Compound & Symmetry & Theory & Remark & E_f [eV/atom] \\
\hline
NiCa₂C₂ & P3̄m1 & PBEsol & - & -0.14 \\
CuRh₆Mg₅ & Immm & PET-MAD-S 1.6 (machine-learned potential) & - & -0.38 \\
Au6AgIn2 & P42/mnm & PBEsol & - & -0.13 \\
Bi₂ZrHf₃As₂ & P3m1 & WC & doubtful: it includes the strain energy of another functional's geometry & -0.72 \\